Calculated properties

Formula	System	Theory	Remark	Result
amorphous SiOCN with 11% H (modelled as Si40O40N18C10H14)	reaction Si-C + HBr → Si-Br + H-C of one molecule with one Si-C bond, at one 1.86 Å bond picked as typical, with the attacked Si bonded to 2 O, 1 N and 1 C, and the leaving C to 2 H and 2 Si at angles of 109°, 110° and 112° to the bond	r²SCAN on r²SCAN+rVV10 geometries	the same calculation in r2SCAN+rVV10 missed its lab check on reaction energies; the glass is a bond-switching model	reaction energy (from the free gas and the empty glass, negative if favourable) 0.31 eV
Si(111) with a single hydrogen atom chemisorbed on each first-layer silicon atom	etch step (*Si)2SiI2 → the surface without it + SiI2(g) (SiI2 leaving; once the site has reacted with 1 HI), 1.15 nm² cell	r²SCAN+rVV10	not checked against measurements; the product is barely a minimum	reaction energy (to the adsorbed products, before desorption) 2.39 eV
dissociation NiCl2* → NiCl* + Cl* on the Ni-terminated δ-Ni2Si(100) surface (axis setting b < a < c) precovered with 22.9 Ni atoms per nm²	1.05 nm² cell	rev-vdW-DF2	this method puts whole depositions too far uphill; a bond is so stretched that an adsorbate may be little more than its pieces; an adsorbed state may be short-lived; it may split as it lands	reaction energy (each species adsorbed separately) -0.18 eV
wurtzite-phase ZnO (10-10) surface without adsorbates	etch step F2(g) → 2 F (each on 2 Zn) (F2 breaking its F-F bond), 1.34 nm² cell	r²SCAN+rVV10	not checked against measurements	reaction energy (from the separated reactants to the product) -4.02 eV
Ti5Si3(0001), Si/Ti-terminated: cyclo[CH(SiCl2)CHCHCHCH]* → cyclo[CH(SiCl)CHCHCHCH]* + Cl*	-	r²SCAN+rVV10//rev-vdW-DF2	not checked against measurements; run without spin, with rev-vdW-DF2's change with spin added; the program warned about an electronic state	reaction energy (each species adsorbed separately) -1.20 eV
the reaction SiH2* → SiH* + H* on Co/Si-terminated CoSi2(110)	-	optB88-vdW//rev-vdW-DF2	not checked against measurements	reaction energy (each species adsorbed separately) -0.28 eV
bare anatase TiO2(001)	etch step HF(g) → F (on 1 Ti) + H (on 1 O), with the surface's Ti-O parted (HF splitting its H-F bond, starting over Ti and O), 1.28 nm² cell	RPBE//r²SCAN+rVV10	not checked against measurements; the surface is metastable, as it has a lower form	reaction energy (from the separated reactants to the product) -2.16 eV
CHCHCCHCH* + O* → CHCHCCHC* + OH* step on the (100) surface of Ir	-	r²SCAN+rVV10//rev-vdW-DF2	not checked against measurements	reaction energy (each species adsorbed separately) 0.36 eV
the reaction Hf(N(CH3)2)2(NH2)(Cp)* → Hf(N(CH3)2)(NH2)(Cp)* + N(CH3)2* on Hf/N-terminated HfN(100)	-	rev-vdW-DF2	this method puts whole depositions too far uphill	reaction energy (each species adsorbed separately) -0.20 eV
hydrogen-terminated 4H-SiC(0001) with one Si-H bond per top-layer Si atom	etch step (*C)3Si• + XeF2(g) → (*C)3SiF + XeF(g) (the dangling bond taking F from XeF2), 0.98 nm² cell	HSE06-D3(BJ)//r²SCAN+rVV10 with a ωB97M-V cluster correction	not checked against measurements; on the hexagonally stacked one of this polytype's two terraces	reaction energy (from the separated reactants to the separated products) -4.45 eV; reaction energy (from the separated reactants to the adsorbed products, before desorption) -4.64 eV; desorption energy of the gaseous product 0.18 eV
unpassivated Re(0001) surface	reaction WF6 → WF5* + F* (dissociative adsorption), 1.05 nm² cell	rev-vdW-DF2//r²SCAN+rVV10	not checked against measurements	reaction energy (from the separated reactants to the product) -1.06 eV; reaction energy (from the separated reactants to the product, at the best site found) -1.17 eV
the reaction HfF3* → HfF2* + F* on Si-terminated HfSi(210) (axes b < c < a)	-	rev-vdW-DF2	this method puts whole depositions too far uphill	reaction energy (each species adsorbed separately) 0.71 eV
unpassivated Pt(111) surface	reaction Br* + H* → HBr (ligand's removal by adsorbed hydrogen; following HBr → Br* + H*), 1.07 nm² cell	RPBE//r²SCAN+rVV10	not checked against measurements; its electronic state is in doubt	reaction energy (to the separated products) 0.68 eV
bare monoclinic ZrO2(-111)	etch step *ZrBr + HBr(g) → *ZrBr-Br + H (on 1 O), where Br is shared with Zr (HBr splitting its H-Br bond; once the site has reacted with 1 HBr), 1.33 nm² cell	HSE06-D3(BJ)//r²SCAN+rVV10	not checked against measurements; other bonds change too; the product isn't quite the equation's	reaction energy (from the separated reactants to the product) -1.26 eV
the reaction SiH3Br* → SiH3* + Br* on Sc/Si-terminated ScSi(010) (axes c < a < b)	-	optB88-vdW//rev-vdW-DF2	not checked against measurements	reaction energy (each species adsorbed separately) -1.29 eV
reaction CO* → C* + O* on Al/Co-terminated CoAl(110) precovered with 6.6 O per nm²	0.91 nm² cell	r²SCAN+rVV10//rev-vdW-DF2	not checked against measurements; the energy of spin polarization is rev-vdW-DF2's; the program warned about an electronic state; the slab's lower magnetic state isn't used	reaction energy (each species adsorbed separately) -0.12 eV